DFT results

With r2SCAN meta-GGA, we obtain for ScTa2WC4 (P4/mmm) a density ρ of 12.01 g/cm3, a ΔE vs. competing phases of 116 meV per atom and a DOS at the Fermi level of 0.30 per eV per atom.
With r²SCAN+U+rVV10, we obtain for Na2Mg3Fe5O10 (P-1) a density ρ of 4.65 g/cm3 and a ΔE vs. competing phases of 28 meV per atom.
Calculations on Co2NiPt4Au2 (C2/m) with r2SCAN meta-GGA yield a density ρ of 16.97 g/cm3, a ΔE vs. competing phases of 132 meV per atom, a cohesive energy of 4.83 eV atom⁻¹ and a DOS at the Fermi level of 0.60 per eV per atom.
Calculations on Ga(NH2)F2 (Pnma) with vdW-DF3-opt2 yield a density ρ of 3.45 g/cm3 and a ΔE vs. competing phases of 10 meV per atom.
Calculations on KTaAs2 (P-4m2) with r²SCAN+rVV10 yield a density ρ of 4.82 g/cm3, a ΔE vs. competing phases of 453 meV per atom and a cohesive energy of 4.02 eV atom⁻¹.
Calculations on RbCu2TaS4 (C2/m) with r2SCAN meta-GGA yield a density ρ of 5.03 g/cm3, a ΔE vs. competing phases of 96 meV per atom, a cohesive energy of 4.45 eV atom⁻¹ and a DOS at the Fermi level of 0.17 per eV per atom.
Calculations on CuNiAlBr6 (R3) with r2SCAN meta-GGA yield a density ρ of 4.51 g/cm3, a ΔE vs. competing phases of 50 meV per atom and a cohesive energy of 3.08 eV atom⁻¹.
Calculations on iron diboride (FeB2) (P213) with r2SCAN meta-GGA yield a density ρ of 5.42 g/cm3, a ΔE vs. competing phases of 362 meV per atom, a cohesive energy of 5.50 eV atom⁻¹ and a DOS at the Fermi level of 0.23 per eV per atom.
With r2SCAN meta-GGA, we obtain for Sr3LaBiSe3 (I-43m) a density ρ of 5.39 g/cm3, a ΔE vs. competing phases of 51 meV per atom and a cohesive energy of 4.46 eV atom⁻¹.
With r2SCAN meta-GGA, we obtain for RhPtSb2 (P-6m2) a density ρ of 11.26 g/cm3, a ΔE vs. competing phases of 11 meV per atom, a cohesive energy of 4.52 eV atom⁻¹ and a DOS at the Fermi level of 0.42 per eV per atom.
With r2SCAN meta-GGA, we obtain for La3YSi4O14 (P1) a density ρ of 4.44 g/cm3, a ΔE vs. competing phases of 25 meV per atom and a cohesive energy of 6.85 eV atom⁻¹.
Calculations on Ta2Co3Ir3 (Im-3m) with r2SCAN meta-GGA yield a density ρ of 17.00 g/cm3, a cohesive energy of 6.82 eV atom⁻¹ and a DOS at the Fermi level of 0.717 per eV per atom.
Calculations on Cr3PtN (P-1) with r2SCAN meta-GGA yield a density ρ of 10.01 g/cm3, a ΔE vs. competing phases of 235 meV per atom, a cohesive energy of 4.49 eV atom⁻¹ and a DOS at the Fermi level of 0.56 per eV per atom.
With r2SCAN meta-GGA, we obtain for Ag8AuV7F48 (C2/m) a density ρ of 4.04 g/cm3, a ΔE vs. competing phases of 14 meV per atom and a cohesive energy of 3.96 eV atom⁻¹.
With r2SCAN meta-GGA, we obtain for K3B6O10Br (R3m) a density ρ of 2.68 g/cm3, a ΔE vs. competing phases of -12 meV per atom and a cohesive energy of 6.01 eV atom⁻¹.
Calculations on Y4Bi2O11 (C2) with r2SCAN meta-GGA yield a density ρ of 6.93 g/cm3, a ΔE vs. competing phases of 43 meV per atom and a cohesive energy of 5.73 eV atom⁻¹.
With r2SCAN meta-GGA, we obtain for LaPd3Al2 (P6/mmm) a density ρ of 7.75 g/cm3, a ΔE vs. competing phases of 15 meV per atom, a cohesive energy of 4.80 eV atom⁻¹ and a DOS at the Fermi level of 0.50 per eV per atom.
Calculations on Mg2FeRu3Os2Si8 (P-1) with r²SCAN+rVV10 yield a density ρ of 7.65 g/cm3, a ΔE vs. competing phases of 25 meV per atom and a cohesive energy of 5.75 eV atom⁻¹.
With DFT-LDA, we obtain for Ni2GeAs (P-6m2) a density ρ of 8.27 g/cm3, a ΔE vs. competing phases of 6 meV per atom and a DOS at the Fermi level of 0.59 per eV per atom.
As measured, MoO2 (monoclinic (distorted rutile), P21/c) has a density of 6.5 g/cm³. With r²SCAN+U, we obtain for MoO2 (Pbcn) a density ρ of 6.14 g/cm3, a ΔE vs. competing phases of 49 meV per atom and a DOS at the Fermi level of 0.04 per eV per atom.
With r2SCAN meta-GGA, we obtain for MoIr (P4/mmm) a density ρ of 16.22 g/cm3, a ΔE vs. competing phases of 22 meV per atom, a cohesive energy of 6.69 eV atom⁻¹ and a DOS at the Fermi level of 0.45 per eV per atom.
With r²SCAN+rVV10, we obtain for NaBa3PS3Br4 (P63) a density ρ of 3.74 g/cm3, a ΔE vs. competing phases of 137 meV per atom and a cohesive energy of 4.08 eV atom⁻¹.
Calculations on Nb4C5 (Pm) (no spin) with r2SCAN meta-GGA yield a density ρ of 7.02 g/cm3, a cohesive energy of 7.37 eV atom⁻¹ and a DOS at the Fermi level of 0.30 per eV per atom.
Calculations on zirconium digermanide (ZrGe2) (Fddd) with r2SCAN meta-GGA yield a density ρ of 7.23 g/cm3, a ΔE vs. competing phases of 91 meV per atom, a cohesive energy of 5.01 eV atom⁻¹ and a DOS at the Fermi level of 0.32 per eV per atom.
Calculations on Ca2ThF6 (P63/mmc) with r²SCAN+rVV10 yield a density ρ of 5.48 g/cm3, a ΔE vs. competing phases of 132 meV per atom and a cohesive energy of 5.75 eV atom⁻¹.
With r2SCAN meta-GGA, we obtain for silver trifluoride (AgF3) (C2/c) a density ρ of 4.80 g/cm3, a ΔE vs. competing phases of 7 meV per atom and a cohesive energy of 2.53 eV atom⁻¹.
Calculations on Sc4C3 (I-43d) with r2SCAN meta-GGA yield a density ρ of 3.84 g/cm3 and a cohesive energy of 6.21 eV atom⁻¹.
With r2SCAN meta-GGA, we obtain for Zr3Al3N (Fd-3m) a density ρ of 5.31 g/cm3, a ΔE vs. competing phases of 38 meV per atom, a cohesive energy of 5.60 eV atom⁻¹ and a DOS at the Fermi level of 0.47 per eV per atom.
Calculations on Ti11SnO24 (P-31m) with r2SCAN meta-GGA yield a density ρ of 4.55 g/cm3, a ΔE vs. competing phases of 48 meV per atom and a cohesive energy of 6.57 eV atom⁻¹.
Calculations on TcSi2CN3 (Pnma) with r2SCAN meta-GGA yield a density ρ of 4.72 g/cm3 and a cohesive energy of 6.04 eV atom⁻¹.
Calculations on ordered Mg0.5Cd0.5S (P-4m2) with r2SCAN meta-GGA yield a density ρ of 3.48 g/cm3, a ΔE vs. competing phases of 17 meV per atom and a cohesive energy of 3.40 eV atom⁻¹.
With GGA-PBEsol, we obtain for LiTi2Ir (P4/nmm) a density ρ of 7.56 g/cm3, a ΔE vs. competing phases of 193 meV per atom and a DOS at the Fermi level of 0.75 per eV per atom.